Q: What does DFT (PBEsol) give for the band of the rock of CH3 bonded to N (mixed with the antisymmetric N-C stretch of CH3 bonded to N; the 4th highest in wavenumber of 4 such; one mode per cell) at the reacting site after the step O-SiMe3* + SiH(NMe2)3 → O-SiH(NMe2)2* + SiMe3(NMe2) (earlier: SiMe3(NMe2) binds at O-H and loses NMe2 as HNMe2) on SiO$_{2}$(101) (α-cristobalite, 4.9 single silanols/nm²) (1.6 nm² surface cell) (remark: not checked against measurements; the product may have lower forms; rough, from few k-points)?
A: The in-plane IR intensity per cell (x + y) is 2.2 km/mol.